Computed values

WMo₃P₆As₂ (space group Cm) / HSE06 / density of states within about 0.4 eV of the Fermi energy 0.125 states/eV per atom
Au₈CdCu₅Zn₂ (space group Cm), distant pair / PBEsol / density of states within about 0.4 eV of the Fermi energy 0.288 states/eV per atom
Mo₂Co₃RhCu₂ (space group C222) / r²SCAN+rVV10 / density of states within about 0.4 eV of the Fermi energy 0.659 states/eV per atom / mixing energy relative to MoRh₂Cu and MoCo₂Cu in the I4/mmm structure 22.02 meV atom⁻¹
Hf₃Zr₅N₈ (space group P1̄) / PBEsol / density of states within about 0.4 eV of the Fermi energy 0.305 states/eV per atom
Mg2Ti3AlS8 (space group R-3m), Au substituting for Mg, 1 in 4 / r2SCAN / density of states within about 0.4 eV of the Fermi energy 0.339 states/eV per atom / spin polarisation near the Fermi level 86.71 % / net magnetic moment of the simulation cell (spin only) 4.986 μB / largest on-site spin moment 0.780 μB
YMn2Ge2 (space group I4/mmm), neutral Ge interstitial, 25-atom cell / r2SCAN / density of states within about 0.4 eV of the Fermi energy 0.506 states/eV per atom / spin polarisation near the Fermi level -36.48 % / net magnetic moment of the simulation cell (spin only) 34.47 μB / largest on-site spin moment 3.702 μB
L12 TiAl3 (space group Pm-3m), Ru substituting for Ti, 25% Ru / GAM / density of states within about 0.4 eV of the Fermi energy 0.640 states/eV per atom
Ba4PdAg3 (space group Pmm2), Au substituting for Pd, 1 in 4 / TM / density of states within about 0.4 eV of the Fermi energy 0.732 states/eV per atom